ordered CdSe0.5Te0.5 (space group No. 156) by MACE-MPA-0 (machine-learned potential) => G_Hill 12.62 GPa, Hill-averaged Young's modulus 33.90 GPa, stiffness matrix element C11 54.40 GPa, stiffness matrix element C12 29.98 GPa, stiffness matrix element C13 23.16 GPa, stiffness matrix element C33 62.48 GPa
SrPdBi2O6 (space group No. 146) by DFT-PBEsol (remark: doubtful: the cell is unstable against strain in DFT) => G_Hill 13.55 GPa, Hill-averaged Young's modulus 38.97 GPa, stiffness matrix element C11 152.9 GPa, stiffness matrix element C12 135.0 GPa, stiffness matrix element C13 78.47 GPa, stiffness matrix element C33 107.8 GPa
LaC2 (space group No. 12) by PET-OMat-S (machine-learned potential) => G_Hill 35.58 GPa, Hill-averaged Young's modulus 91.67 GPa, VRH Poisson's ratio 0.288, vL (polycrystal) 4.546 km/s, S-wave velocity of the polycrystalline material 2.479 km/s, θD^el 329.6 K
Fe2CoGe (space group No. 123) by DFT-r2SCAN (remark: doubtful) => G_Hill 68.71 GPa, Hill-averaged Young's modulus 177.8 GPa, stiffness matrix element C11 180.8 GPa, stiffness matrix element C12 121.6 GPa, stiffness matrix element C13 113.5 GPa, stiffness matrix element C33 239.7 GPa
CoPt12Li3 (space group P4/mmm) by MACE-MPA-0 (machine-learned potential) => G_Hill 80.03 GPa, Hill-averaged Young's modulus 210.2 GPa, stiffness matrix element C11 258.3 GPa, stiffness matrix element C12 150.0 GPa, stiffness matrix element C13 152.3 GPa, stiffness matrix element C33 260.9 GPa
Ni3Ag2Cu2 (space group No. 107) by SevenNet-l3i5 (machine-learned potential) => G_Hill 46.09 GPa, Hill-averaged Young's modulus 124.4 GPa, stiffness matrix element C11 215.3 GPa, stiffness matrix element C12 88.56 GPa, stiffness matrix element C13 121.7 GPa, stiffness matrix element C33 151.2 GPa
Pb4SnSTe4 (space group No. 139) by PET-OMAD-S (machine-learned potential) => G_Hill 19.77 GPa, Hill-averaged Young's modulus 51.18 GPa, stiffness matrix element C11 68.16 GPa, stiffness matrix element C12 49.57 GPa, stiffness matrix element C13 5.08 GPa, stiffness matrix element C33 117.7 GPa
Na3SbTe4 (space group No. 65) by PET-MAD-S 1.6 (machine-learned potential) (remark: doubtful: it relaxed to a cell whose proportions differ from the given one's by over 8%) => G_Hill 15.10 GPa, Hill-averaged Young's modulus 39.17 GPa, VRH Poisson's ratio 0.297, vL (polycrystal) 3.260 km/s, S-wave velocity of the polycrystalline material 1.751 km/s, θD^el 188.3 K
Cu2AlInO4 (space group No. 166), constrained to the Cu2InGaO4 lattice by DFT-r2SCAN => G_Hill 49.25 GPa, Hill-averaged Young's modulus 131.6 GPa, stiffness matrix element C11 177.5 GPa, stiffness matrix element C12 79.77 GPa, stiffness matrix element C13 91.16 GPa
LaSeO (space group No. 64) by MACE-MPA-0 (machine-learned potential) => G_Hill 34.78 GPa, Hill-averaged Young's modulus 92.06 GPa, VRH Poisson's ratio 0.324, vL (polycrystal) 4.646 km/s, S-wave velocity of the polycrystalline material 2.373 km/s, θD^el 287.1 K
U2SbN2 (space group No. 164) by DFT-r2SCAN (remark: doubtful) => G_Hill 59.72 GPa, Hill-averaged Young's modulus 150.1 GPa, stiffness matrix element C11 183.1 GPa, stiffness matrix element C12 86.97 GPa, stiffness matrix element C13 60.12 GPa, stiffness matrix element C33 153.7 GPa
CrTi2ZrN4 (space group R3m) by MACE-MPA-0 (machine-learned potential) => G_Hill 120.5 GPa, Hill-averaged Young's modulus 309.1 GPa, stiffness matrix element C11 394.2 GPa, stiffness matrix element C12 156.9 GPa, stiffness matrix element C13 167.6 GPa, stiffness matrix element C33 364.8 GPa